Calculated properties

Q: What does PBEsol give for rhodium at the Σ13 (431)[-111] symmetric tilt boundary of body-centered cubic Mo (areal solute density 1/1.01 nm⁻²) (remark: the same calculation in r2SCAN missed its lab check)?
A: The segregation energy from a substitutional site in bulk Mo (negative if bound) (most stable site) is -0.95 eV.